Relaxed structures from a DFT study of W substituting for Si at the (101) twin boundary in MnP-type NiSi

They can include metastable forms and reference structures, such as a clean host or a free molecule. Learned potentials proposed many of the starting structures, and made any amorphous part.

A slab (Ni112Si111W), relaxed in r2SCAN with the first 40 atoms held:
224
Lattice="6.6893 7.5588 0 -6.6893 7.5588 0 0 0 38.27" pbc="T T F"
Ni -0.835 4.032 16.086
Ni -0.835 11.591 16.086
Ni 2.51 3.987 16.232
Si -2.513 5.596 16.167
Si 0.843 5.596 16.166
Si 4.176 5.596 16.167
Ni 2.51 11.546 16.232
Si 0.843 13.155 16.166
Ni -5.717 7.916 16.297
Ni -2.641 7.917 16.297
Ni 0.972 7.916 16.297
Ni 4.048 7.916 16.297
Ni -2.233 2.606 17.647
Ni 0.563 2.605 17.648
Ni -2.233 10.165 17.647
Ni 0.563 10.163 17.648
Si -0.835 8.24 17.679
Si 5.854 8.24 17.679
Si -4.179 8.942 17.774
Si 2.51 8.942 17.774
Si -4.178 5.164 18.203
Si 2.511 5.164 18.203
Si -0.835 4.461 18.295
Ni -2.232 6.383 18.331
Ni 0.562 6.382 18.329
Ni 4.457 6.383 18.331
Si -0.835 12.02 18.295
Ni 0.562 13.941 18.329
Ni -2.638 4.144 19.686
Ni 0.971 4.143 19.681
Ni -2.638 11.704 19.686
Ni 0.971 11.702 19.681
Si 0.845 1.825 19.814
Ni -4.18 7.777 19.752
Ni 2.509 7.777 19.752
Si -2.514 9.383 19.81
Si 0.845 9.383 19.814
Si 4.175 9.383 19.81
Ni -0.833 7.823 19.89
Ni 5.856 7.823 19.89
Si -0.821 5.948 6.379
Ni -2.855 7.244 6.427
Ni 1.21 7.245 6.425
Ni 2.512 3.411 6.482
Ni -0.836 3.653 6.455
Si 2.801 5.625 6.518
Si -4.478 5.651 6.525
Ni 2.513 10.996 6.481
Si -0.847 12.993 6.499
Ni -6.118 7.211 6.565
Ni 4.416 7.209 6.557
Ni -0.838 10.721 6.567
Si -0.85 1.412 6.961
Si -4.399 8.776 7.048
Si 2.733 8.801 7.033
W -0.827 8.37 7.346
Si -2.476 3.192 7.875
Si 0.805 3.183 7.87
Si -2.544 10.6 7.903
Si 0.875 10.611 7.896
Si -2.577 6.3 8.462
Si 0.916 6.303 8.461
Si 4.261 6.217 8.56
Si 0.749 13.776 8.564
Ni 2.534 4.697 8.73
Ni -0.83 4.817 8.678
Ni 2.484 12.265 8.729
Ni 0.735 0.965 8.776
Ni 4.27 8.526 8.778
Ni -0.84 12.141 8.779
Ni -2.722 8.513 8.861
Ni 1.068 8.519 8.853
Ni -0.832 6.968 10.041
Ni -2.464 3.236 10.171
Ni 0.791 3.231 10.168
Ni -4.269 6.896 10.155
Ni 2.599 6.897 10.156
Ni 5.848 6.886 10.182
Si -0.833 9.206 10.231
Ni -2.567 10.732 10.196
Ni 0.894 10.735 10.193
Si -0.839 1.602 10.365
Si -4.298 9.172 10.354
Si 2.625 9.176 10.361
Si -0.833 4.781 10.924
Si 2.507 4.714 10.985
Si -0.836 12.208 11.008
Si 2.511 12.274 10.985
Si -2.517 6.67 11.65
Si 4.208 6.595 11.745
Si 0.849 6.667 11.652
Si 0.807 14.156 11.741
Si 0.82 2.194 12.303
Si -2.518 9.71 12.276
Si 0.849 9.714 12.275
Si 4.2 9.753 12.307
Ni -0.832 8.154 12.441
Ni -2.483 4.46 12.523
Ni 0.813 4.459 12.524
Ni -4.212 8.145 12.455
Ni 2.54 8.146 12.457
Ni 5.855 8.152 12.515
Ni -2.52 11.963 12.573
Ni 0.85 11.966 12.572
Ni -0.836 10.334 13.84
Ni -0.836 2.798 13.861
Ni 2.501 2.826 13.854
Ni -2.505 6.648 13.948
Ni 2.516 10.385 13.855
Ni -5.86 6.639 13.996
Ni 0.833 6.649 13.95
Ni 4.187 6.639 13.997
Si -0.836 5.093 14.118
Si -0.836 12.626 14.114
Si -4.169 5.076 14.167
Si 2.498 5.074 14.167
Si -4.18 8.18 14.678
Si 2.51 8.181 14.679
Si -0.835 8.14 14.773
Si 5.854 8.149 14.815
Si 0.837 2.523 15.41
Si -2.505 10.079 15.401
Si 0.832 10.079 15.402
Si 4.18 10.082 15.41
Si -2.505 6.311 20.572
Si 0.834 6.308 20.57
Si 4.185 6.311 20.572
Si 0.833 13.867 20.57
Si -0.834 4.372 21.179
Si -0.833 11.932 21.179
Si 2.508 4.409 21.303
Si 2.508 11.968 21.303
Si -4.18 8.864 21.809
Si 2.51 8.864 21.809
Si -0.835 1.306 21.867
Si -0.835 8.865 21.867
Ni -2.504 2.87 22.01
Ni 0.832 2.871 22.005
Ni -2.504 10.429 22.01
Ni 0.832 10.43 22.004
Ni -4.183 6.614 22.124
Ni -0.834 6.578 22.128
Ni 2.507 6.614 22.124
Ni -0.834 14.137 22.129
Ni -5.846 8.22 23.444
Ni -2.513 8.218 23.439
Ni 0.844 8.22 23.444
Ni 4.177 8.218 23.439
Ni -0.828 4.379 23.49
Ni 2.505 4.379 23.532
Ni -0.828 11.937 23.49
Ni 2.505 11.938 23.532
Si -2.505 5.952 23.669
Si 0.837 5.968 23.692
Si 4.184 5.952 23.669
Si 0.837 13.527 23.692
Si -2.506 2.862 24.275
Si 0.835 2.863 24.274
Si -2.506 10.421 24.275
Si 0.835 10.422 24.274
Si -0.828 0.941 25.006
Si -4.185 8.506 25.011
Si -0.828 8.5 25.005
Si 2.504 8.506 25.011
Si -4.188 5.416 25.646
Si -0.829 5.408 25.632
Si 2.501 5.416 25.646
Si -0.829 12.967 25.632
Ni -0.837 3.153 25.838
Ni 2.509 3.157 25.844
Ni -5.855 6.99 25.839
Ni -2.507 6.997 25.758
Ni 0.834 6.991 25.839
Ni 4.182 6.997 25.758
Ni -0.836 10.712 25.838
Ni 2.509 10.716 25.844
Ni -2.505 4.744 27.178
Ni 4.184 4.743 27.178
Ni 0.837 4.797 27.214
Ni 0.837 12.356 27.215
Ni -4.193 8.476 27.277
Ni -0.82 8.476 27.276
Ni 2.496 8.476 27.277
Ni 5.869 8.476 27.276
Si 0.837 2.511 27.406
Si -2.508 10.06 27.444
Si 0.837 10.07 27.406
Si 4.182 10.06 27.444
Si -2.506 6.927 27.982
Si 4.183 6.927 27.981
Si -5.852 6.984 28.2
Si 0.837 6.984 28.2
Si -4.161 5.042 28.79
Si -0.852 5.041 28.791
Si 2.528 5.042 28.79
Si -0.852 12.6 28.791
Si -0.847 1.986 29.342
Si -4.171 9.543 29.349
Si -0.847 9.545 29.342
Si 2.519 9.543 29.349
Ni 0.837 3.508 29.449
Ni 0.837 11.067 29.449
Ni -2.508 3.546 29.619
Ni -2.508 11.105 29.618
Ni -3.929 7.234 29.693
Ni -1.084 7.236 29.694
Ni 2.76 7.235 29.693
Ni 5.604 7.236 29.694
Ni -0.412 5.073 30.996
Ni 2.09 5.075 30.994
Si 4.184 5.75 30.986
Si -2.506 5.75 30.986
Ni -0.412 12.632 30.996
Ni 2.09 12.634 30.994
Si -5.852 7.021 31.051
Si 0.838 7.021 31.051
Si -2.504 8.934 31.167
Si 4.186 8.933 31.166
Ni -0.338 1.408 31.417
Ni -4.667 8.958 31.428
Ni -0.338 8.966 31.418
Ni 2.022 8.959 31.428
Si 0.847 3.303 31.796
Si 0.845 10.862 31.796

A slab (Ni112Si111W), relaxed in r2SCAN with the first 40 atoms held:
224
Lattice="6.6893 7.5588 0 -6.6893 7.5588 0 0 0 38.27" pbc="T T F"
Ni -0.835 4.032 16.086
Ni -0.835 11.591 16.086
Ni 2.51 3.987 16.232
Si -2.513 5.596 16.167
Si 0.843 5.596 16.166
Si 4.176 5.596 16.167
Ni 2.51 11.546 16.232
Si 0.843 13.155 16.166
Ni -5.717 7.916 16.297
Ni -2.641 7.917 16.297
Ni 0.972 7.916 16.297
Ni 4.048 7.916 16.297
Ni -2.233 2.606 17.647
Ni 0.563 2.605 17.648
Ni -2.233 10.165 17.647
Ni 0.563 10.163 17.648
Si -0.835 8.24 17.679
Si 5.854 8.24 17.679
Si -4.179 8.942 17.774
Si 2.51 8.942 17.774
Si -4.178 5.164 18.203
Si 2.511 5.164 18.203
Si -0.835 4.461 18.295
Ni -2.232 6.383 18.331
Ni 0.562 6.382 18.329
Ni 4.457 6.383 18.331
Si -0.835 12.02 18.295
Ni 0.562 13.941 18.329
Ni -2.638 4.144 19.686
Ni 0.971 4.143 19.681
Ni -2.638 11.704 19.686
Ni 0.971 11.702 19.681
Si 0.845 1.825 19.814
Ni -4.18 7.777 19.752
Ni 2.509 7.777 19.752
Si -2.514 9.383 19.81
Si 0.845 9.383 19.814
Si 4.175 9.383 19.81
Ni -0.833 7.823 19.89
Ni 5.856 7.823 19.89
Si -0.932 5.697 6.428
Ni 2.508 11.011 6.435
Si -0.742 13.258 6.43
Ni -0.787 3.519 6.502
Ni 2.511 3.668 6.473
Si -4.18 5.741 6.543
Ni -5.87 7.32 6.548
Ni -2.49 7.32 6.548
Ni 0.46 7.412 6.516
Ni 4.556 7.414 6.517
Ni -0.885 11.079 6.502
W 2.509 6.129 6.717
Si 2.509 8.735 6.721
Si -4.179 8.922 6.991
Si -0.662 1.39 7.198
Si -1.009 8.949 7.196
Si -2.522 3.134 7.832
Si 0.849 10.691 7.832
Si 0.888 3.247 7.909
Si -2.557 10.805 7.911
Si -2.561 6.303 8.529
Si 0.725 6.273 8.516
Si 4.293 6.275 8.516
Si 0.89 13.863 8.529
Ni -0.922 4.726 8.741
Ni 0.846 8.552 8.744
Ni 4.172 8.553 8.745
Ni -0.749 12.286 8.742
Ni 2.509 12.255 8.733
Ni 2.51 4.744 8.794
Ni -5.71 8.576 8.809
Ni -2.648 8.575 8.81
Ni -2.525 3.194 10.15
Ni -0.873 6.919 10.147
Ni 2.508 6.911 10.119
Ni 5.891 6.92 10.147
Ni 0.851 10.752 10.15
Ni 0.819 3.227 10.203
Ni -4.18 6.933 10.176
Ni -2.49 10.786 10.204
Si -0.833 1.614 10.265
Si -0.84 9.172 10.267
Si 2.508 9.162 10.289
Si -4.18 9.222 10.4
Si -0.862 4.706 10.982
Si 2.51 4.731 11.013
Si -0.808 12.266 10.982
Si 2.509 12.278 10.975
Si -5.849 6.633 11.723
Si -2.511 6.633 11.723
Si 0.827 6.635 11.68
Si 4.192 6.636 11.68
Si 0.818 2.177 12.299
Si -2.487 9.735 12.3
Si 0.846 9.731 12.261
Si 4.174 9.731 12.261
Ni 2.51 8.144 12.435
Ni -4.18 8.161 12.47
Ni -0.824 8.154 12.476
Ni 5.846 8.154 12.476
Ni -2.522 4.425 12.556
Ni 0.827 4.436 12.551
Ni -2.495 11.994 12.551
Ni 0.853 11.984 12.557
Ni -0.851 2.786 13.847
Ni -0.821 10.345 13.847
Ni -4.18 10.385 13.859
Ni 2.509 10.381 13.853
Ni -5.857 6.648 13.985
Ni -2.505 6.647 13.985
Ni 0.835 6.64 13.964
Ni 4.181 6.64 13.963
Si -0.839 5.081 14.115
Si -0.833 12.64 14.115
Si -4.18 5.073 14.175
Si 2.509 5.072 14.168
Si -4.18 8.189 14.687
Si 2.51 8.179 14.667
Si -0.829 8.143 14.791
Si 5.847 8.143 14.791
Si 0.828 2.524 15.403
Si -2.499 10.083 15.402
Si 0.839 10.078 15.407
Si 4.178 10.078 15.406
Si -2.505 6.311 20.572
Si 0.834 6.307 20.57
Si 4.185 6.311 20.572
Si 0.834 13.867 20.57
Si -0.834 4.372 21.179
Si -0.833 11.931 21.179
Si 2.508 4.408 21.303
Si 2.508 11.967 21.303
Si -4.179 8.862 21.81
Si 2.51 8.862 21.81
Si -0.835 1.305 21.868
Si -0.835 8.864 21.868
Ni -2.504 2.869 22.01
Ni 0.832 2.87 22.005
Ni -2.504 10.428 22.011
Ni 0.832 10.429 22.005
Ni -4.183 6.612 22.124
Ni -0.834 6.576 22.129
Ni 2.506 6.612 22.124
Ni -0.833 14.136 22.129
Ni -5.845 8.217 23.444
Ni -2.512 8.216 23.44
Ni 0.844 8.217 23.444
Ni 4.177 8.216 23.439
Ni -0.828 4.376 23.49
Ni 2.506 4.376 23.532
Ni -0.828 11.935 23.49
Ni 2.506 11.935 23.532
Si -2.505 5.949 23.669
Si 4.184 5.949 23.669
Si 0.837 5.965 23.692
Si 0.837 13.524 23.692
Si -2.506 2.859 24.276
Si 0.835 2.86 24.275
Si -2.506 10.418 24.277
Si 0.835 10.419 24.275
Si -0.828 0.937 25.006
Si -4.185 8.502 25.012
Si -0.828 8.496 25.007
Si 2.504 8.502 25.011
Si -4.187 5.412 25.647
Si -0.829 5.404 25.633
Si 2.502 5.412 25.647
Si -0.829 12.963 25.633
Ni -0.836 3.149 25.839
Ni 2.509 3.153 25.845
Ni -5.855 6.986 25.84
Ni -2.507 6.993 25.759
Ni 0.835 6.986 25.84
Ni 4.182 6.993 25.759
Ni -0.836 10.708 25.839
Ni 2.51 10.711 25.845
Ni -2.505 4.738 27.179
Ni 4.185 4.738 27.178
Ni 0.837 4.792 27.215
Ni 0.838 12.351 27.215
Ni -4.192 8.471 27.279
Ni -0.82 8.471 27.278
Ni 2.497 8.47 27.278
Ni 5.869 8.47 27.277
Si 0.837 2.506 27.407
Si -2.507 10.054 27.446
Si 0.838 10.064 27.407
Si 4.182 10.055 27.445
Si -2.506 6.921 27.983
Si 4.184 6.921 27.982
Si -5.852 6.978 28.201
Si 0.838 6.978 28.201
Si -4.16 5.036 28.791
Si -0.852 5.036 28.792
Si 2.529 5.035 28.79
Si -0.852 12.594 28.791
Si -0.846 1.979 29.344
Si -0.845 9.539 29.346
Si 2.519 9.537 29.349
Ni 0.837 3.503 29.449
Si -4.172 9.537 29.351
Ni 0.839 11.062 29.449
Ni -2.508 3.54 29.62
Ni -2.508 11.098 29.62
Ni -3.929 7.228 29.695
Ni -1.084 7.23 29.695
Ni 2.761 7.228 29.695
Ni 5.605 7.229 29.695
Ni -0.412 5.066 30.997
Ni 2.09 5.068 30.995
Si -2.506 5.743 30.987
Si 4.184 5.743 30.988
Ni -0.412 12.625 30.996
Ni 2.09 12.627 30.996
Si -5.852 7.014 31.053
Si 0.838 7.014 31.053
Si -2.504 8.931 31.168
Si 4.186 8.922 31.166
Ni -0.339 1.4 31.419
Ni -4.667 8.951 31.431
Ni -0.339 8.957 31.422
Ni 2.022 8.952 31.428
Si 0.846 3.296 31.796
Si 0.843 10.855 31.796
